First-principles data

Ir3La2Rh [R-3m]
functional: DFT-r2SCAN
avg. Bader charge (La): 1.46 e
avg. Bader charge (Rh): -0.51 e
avg. Bader charge (Ir): -0.80 e

La2IrGe3 [Pmm2]
functional: DFT-r2SCAN
imaginary part of the interband dielectric function at 3 eV: 12
imaginary part of the interband dielectric function at 5 eV: 9.7

Bi3SeBr7 [P3m1]
functional: r²SCAN shifted to the HSE06 gap + spin-orbit coupling
calculated optical absorption onset relative to Eg: 0.14 eV
lowest photon energy with direct absorption coefficient α_dir ≥ 10 μm⁻¹: 2.47 eV
optical absorption coefficient for vertical transitions at a wavelength of 589 nm: 0.00 per μm
ideal solar cell efficiency for a 0.5 μm thick absorber with direct absorption only: 15.6 %

Ga4Rh2Ru [I4/mmm]
functional: DFT-r2SCAN
nearest-neighbour bond length d(Rh–Ga): 2.57 Å
nearest-neighbour bond length d(Ru–Ga): 2.57 Å